Computed values

compound, system, functional, remark, result
gaseous ScH(vinyl)2⁺, "doublet, rearranged, cation of: hydridodivinylscandium", ωB97X-D3(BJ), -, ZPE 2.504 eV
amorphous SiO2 film surface with an areal OH density of 4.1/nm², "reaction O-H* + Ru(EtCp)(NC4H4) → O-Ru(EtCp)* + pyrrole (Ru(EtCp)(NC4H4) = (ethylcyclopentadienyl)(pyrrolyl)ruthenium) at a full inhibitor layer of bis(dimethylamino)dimethylsilane (bound by SiMe2(NMe2)2 + H* → SiC4H12N* + C2H7N; 2.1 per nm²), less one molecule per cell,, surface cell area 1.45 nm², p = 10 Pa", transition-state theory on rev-vdW-DF2//r²SCAN+rVV10, not checked against measurements; one patch of a glass that a learned potential made; the reference layer relaxed to a lower form; the slab has a lower form; with estimated vibrations, "Arrhenius activation energy of the gaseous product's desorption step, 250 °C 0.93 eV; log10 k in s⁻¹ for the product desorption step at 250 °C 8.7"
Ti(N(CH3)2)3Cp(NH) adsorbed on N/Ti-terminated TiN(100), -, rev-vdW-DF2, -, "shortest N-Ti distance (adsorbate N, surface Ti) 1.93 Å; shortest C-Ti distance (adsorbate C, surface Ti) 2.66 Å; shortest H-Ti distance (adsorbate H, surface Ti) 2.11 Å; longest Ti-N bond length in the adsorbate 2.38 Å; longest C-N bond length in the adsorbate 1.47 Å; longest Ti-C bond length in the adsorbate 2.45 Å"
perovskite BaTiO3 with 5 Ba replaced by Ca in a supercell of 8 formula units, "one SQS supercell at zero stress, Pmm2 symmetry, a_pc ≤ b_pc ≤ c_pc", DFT-LDA, "the same calculation in r2SCAN+rVV10 missed its lab check; the perovskite cell's tilts and polarity may come from its cation order; the cell is polar, so this may be a frozen ferroelectric's response", soft TO mode frequency for E ∥ a 69 cm^-1; soft-mode frequency (E ∥ b) 68 cm^-1; soft phonon frequency for polarization along c 174 cm^-1; proportion of the ionic dielectric response along a arising from the soft phonon 0.56; b-axis soft-mode contribution normalized to the b-axis ionic dielectric constant 0.45; relative weight of the soft mode in the phonon part of the permittivity (E ∥ c) 0.22